Simulation summary

| crystal | system | method | result |
|---|---|---|---|
| gaseous HfCl2(NMe2)2 | name: dichlorobis(dimethylamido)hafnium | ωB97M-V//ωB97X-D3(BJ) | N 2p share of the orbital emptied by vertical ionization 65 %; H 1s share of the orbital emptied by vertical ionization 17 %; Hf 5d share of the orbital emptied by vertical ionization 8 %; Cl 3p share of the orbital emptied by vertical ionization 5 %; root-mean-square radius of the orbital emptied by vertical ionization 1.7 Å |
| gaseous NEt3 | name: triethylamine | ωB97M-V//ωB97X-D3(BJ) | N 2p share of the orbital emptied by vertical ionization 67 %; H 1s share of the orbital emptied by vertical ionization 16 %; C 2p share of the orbital emptied by vertical ionization 10 %; root-mean-square radius of the orbital emptied by vertical ionization 1.6 Å |
| gaseous TiCl3(NHtBu) | name: (tert-butylamido)trichlorotitanium | ωB97M-V//ωB97X-D3(BJ) | N 2p share of the orbital emptied by vertical ionization 59 %; Cl 3p share of the orbital emptied by vertical ionization 14 %; C 2p share of the orbital emptied by vertical ionization 12 %; Ti 3d share of the orbital emptied by vertical ionization 11 %; root-mean-square radius of the orbital emptied by vertical ionization 1.8 Å |
| gaseous H2NCH2CH2NH2 | name: ethylenediamine | ωB97M-V//ωB97X-D3(BJ) | N 2p share of the orbital emptied by vertical ionization 77 %; H 1s share of the orbital emptied by vertical ionization 11 %; N 2s share of the orbital emptied by vertical ionization 5 %; C 2p share of the orbital emptied by vertical ionization 5 %; root-mean-square radius of the orbital emptied by vertical ionization 1.7 Å |
| gaseous SnCl(NH2)2 | name: diamidochlorotin | ωB97M-V//ωB97X-D3(BJ) | N 2p share of the orbital emptied by vertical ionization 36 %; Sn 5s share of the orbital emptied by vertical ionization 25 %; Sn 5p share of the orbital emptied by vertical ionization 24 %; Cl 3p share of the orbital emptied by vertical ionization 10 %; share of the orbital emptied by vertical ionization that lies outside the free atoms' occupied shells 4 %; root-mean-square radius of the orbital emptied by vertical ionization 2.0 Å |
| gaseous SiH2(NHtBu)2 | name: bis(tert-butylamino)silane (BTBAS) | ωB97M-V//ωB97X-D3(BJ) | N 2p share of the orbital emptied by vertical ionization 76 %; C 2p share of the orbital emptied by vertical ionization 12 %; H 1s share of the orbital emptied by vertical ionization 6 %; root-mean-square radius of the orbital emptied by vertical ionization 2.1 Å |
| gaseous TiF3(NH2) | name: amidotrifluorotitanium | ωB97M-V//ωB97X-D3(BJ) | N 2p share of the orbital emptied by vertical ionization 83 %; Ti 3d share of the orbital emptied by vertical ionization 10 %; F 2p share of the orbital emptied by vertical ionization 6 %; root-mean-square radius of the orbital emptied by vertical ionization 1.2 Å |
| gaseous MgCl(NH2) | name: amidochloromagnesium | ωB97M-V//ωB97X-D3(BJ) | N 2p share of the orbital emptied by vertical ionization 98 %; root-mean-square radius of the orbital emptied by vertical ionization 1.1 Å |
| gaseous Hf(NMe2)3(OMe) | name: tris(dimethylamido)(methoxo)hafnium | ωB97M-V//ωB97X-D3(BJ) | N 2p share of the orbital emptied by vertical ionization 69 %; H 1s share of the orbital emptied by vertical ionization 18 %; Hf 5d share of the orbital emptied by vertical ionization 7 %; root-mean-square radius of the orbital emptied by vertical ionization 1.6 Å |
| gaseous BF3(NHMe2) | name: (dimethylamine)trifluoroboron | ωB97M-V//ωB97X-D3(BJ) | N 2p share of the orbital emptied by vertical ionization 38 %; F 2p share of the orbital emptied by vertical ionization 34 %; H 1s share of the orbital emptied by vertical ionization 13 %; C 2p share of the orbital emptied by vertical ionization 9 %; root-mean-square radius of the orbital emptied by vertical ionization 1.8 Å |
| gaseous InMe(NH2)2 | name: diamido(methyl)indium | ωB97M-V//ωB97X-D3(BJ) | N 2p share of the orbital emptied by vertical ionization 98 %; root-mean-square radius of the orbital emptied by vertical ionization 2.0 Å |
| gaseous TiCl2(NMe2)2 | name: dichlorobis(dimethylamido)titanium | ωB97M-V//ωB97X-D3(BJ) | N 2p share of the orbital emptied by vertical ionization 60 %; H 1s share of the orbital emptied by vertical ionization 15 %; Ti 3d share of the orbital emptied by vertical ionization 11 %; Cl 3p share of the orbital emptied by vertical ionization 9 %; root-mean-square radius of the orbital emptied by vertical ionization 1.7 Å |